First-principles data

With r²SCAN, we obtain for Pd3Yb2Ge5 (space group Ibam) a Bader partial charge averaged over Yb sites of 1.48 e, a Bader partial charge averaged over Pd sites of -0.75 e and a Bader partial charge averaged over Ge sites of -0.14 e.

Calculations on Au2Ca5Ge2 (space group Cmce) with r²SCAN yield a Bader partial charge averaged over Ca sites of 1.36 e, a Bader partial charge averaged over Au sites of -1.59 e and a Bader partial charge averaged over Ge sites of -1.81 e.

Calculations on Sc6P2TeSe3 (space group C2/m) with r²SCAN yield a Bader partial charge averaged over Sc sites of 1.62 e, a Bader partial charge averaged over P sites of -2.02 e, a Bader partial charge averaged over Te sites of -1.32 e and a Bader partial charge averaged over Se sites of -1.46 e.

Calculations on Co9Ta2Zr (space group R-3m) with r²SCAN yield a Bader partial charge averaged over Zr sites of 1.65 e, a Bader partial charge averaged over Ta sites of 0.97 e and a Bader partial charge averaged over Co sites of -0.40 e.

With r²SCAN, we obtain for Pt2TaAl (space group P4/mmm) a Bader partial charge averaged over Pt sites of -1.70 e, a Bader partial charge averaged over Ta sites of 1.21 e and a Bader partial charge averaged over Al sites of 2.18 e.

Calculations on CaBe2Ge2 (space group P4/nmm) with r²SCAN yield a Bader partial charge averaged over Ca sites of 1.38 e, a Bader partial charge averaged over Be sites of 1.39 e and a Bader partial charge averaged over Ge sites of -2.08 e.

With r²SCAN, we obtain for La3NiGa8Al2 (space group Pmmm) a Bader partial charge averaged over La sites of 1.42 e, a Bader partial charge averaged over Ni sites of -1.70 e, a Bader partial charge averaged over Ga sites of -0.62 e and a Bader partial charge averaged over Al sites of 1.20 e.

With r²SCAN, we obtain for GaCr3C (space group Pm-3m) a Bader partial charge averaged over Cr sites of 0.81 e, a Bader partial charge averaged over Ga sites of -0.55 e and a Bader partial charge averaged over C sites of -1.87 e.

With r2SCAN+rVV10, we obtain for Ta2K4S11 (space group P-1) a Bader partial charge averaged over K sites of 0.84 e, a Bader partial charge averaged over Ta sites of 2.13 e and a Bader partial charge averaged over S sites of -0.69 e.

Calculations on IrCo4Ta (space group F-43m) with r²SCAN yield a Bader partial charge averaged over Ta sites of 1.41 e, a Bader partial charge averaged over Co sites of -0.09 e and a Bader partial charge averaged over Ir sites of -1.06 e.

Calculations on AlYS3 (space group Pnma) with r²SCAN yield a Bader partial charge averaged over Y sites of 2.05 e, a Bader partial charge averaged over Al sites of 2.37 e and a Bader partial charge averaged over S sites of -1.47 e.

Calculations on Fe2Mn6Ca3Sr5O24 (space group Pm) with r2SCAN+U yield a Bader partial charge averaged over Sr sites of 1.62 e, a Bader partial charge averaged over Ca sites of 1.63 e, a Bader partial charge averaged over Mn sites of 2.01 e, a Bader partial charge averaged over Fe sites of 1.97 e and a Bader partial charge averaged over O sites of -1.21 e.